Computed values

Li2CdGeS4 [I-42m, No. 121]; PBEsol (remark: without LO-TO splitting); top zone-centre optical mode: 394 cm^-1
Ru2AgCu3 [Amm2, No. 38]; PBEsol (remark: without LO-TO splitting); top zone-centre optical mode: 237 cm^-1